r²SCAN predicts that grain boundary diffusion of Mn along the Σ5 (210)[001] symmetric tilt grain boundary in fcc Cu (remark: this method missed its lab check) has a segregation energy, E$_{seg}$, with respect to the most stable bulk site in Cu (negative for attraction) of -0.30 eV.